K2LuAgI6 [Fm-3m]
functional: PET-OMAD-S+D3(BJ) (machine-learned potential)
formation energy: -1.30 eV/atom

Ga<sub>2</sub>NP [P-6m2, No. 187]
functional: rVV10
formation energy: 0.38 eV/atom